DFT results

Dy$_{2}$O$_{3}$(110)/tetragonal ZrO$_{2}$(100) interface | r2SCAN+rVV10 with HSE06 band edges (remark: 4f levels left out) | valence offset (film less substrate) -0.101 eV | conduction offset (film less substrate) -0.301 eV
SrTiO$_{3}$(110)/GaP(110) interface | r2SCAN+rVV10 with HSE06 band edges | valence offset (film less substrate) -3.07 eV | conduction offset (film less substrate) -1.94 eV
cubic GeTe(100)/Sb$_{2}$Se$_{3}$(100) interface | r2SCAN+rVV10 with HSE06 band edges | valence offset (film less substrate) 1.23 eV | conduction offset (film less substrate) 0.172 eV
4H SiC(10-10) with an Al(100) overlayer | r2SCAN+rVV10 with HSE06 band edges (remark: this method failed a lab check: a barrier's change between two metals on one substrate) | electron barrier 1.62 eV | hole barrier 1.52 eV
P21/m ZrTe3(001) on Fm-3m MgO(100) | r2SCAN+rVV10 | shortest distance across 3.31 Å | interface dipole -0.0846 eV
LiCl(100)/ferroelectric orthorhombic ZrO$_{2}$(100) | r2SCAN+rVV10 | work of separation 1.10 J/m² | shortest distance across 1.86 Å | interface dipole -0.706 eV
cubic ZnS(110)/Cs$_{2}$PtC$_{2}$(10-10) interface | r2SCAN+rVV10 with HSE06 band edges | valence offset (film less substrate) -3.89 eV | conduction offset (film less substrate) -2.00 eV
As$_{2}$O$_{5}$(100) with a LaRu$_{2}$(100) overlayer | r2SCAN+rVV10 with HSE06 band edges (remark: this method failed a lab check: a barrier's change between two metals on one substrate) | electron barrier -0.117 eV | hole barrier 3.91 eV